Computed values

| formula | case | method | remark | weight of the assigned motion in the band [%] |
|---|---|---|---|---|
| α-cristobalite SiO2(101) with 4.9 single silanols per nm² | band of the bend of OH bonded to C and Hf (the lower in wavenumber of 2 such; one mode per cell) at the reacting site after the step O-HfCl3* + glycol → O-HfCl2(OCH2CH2OH)* + HCl (earlier: HfCl4 binds at O-H and loses Cl as HCl), 1.6 nm² cell | r²SCAN+rVV10 | the product may have lower forms; less sure, as it couples to atoms that were held | 64 |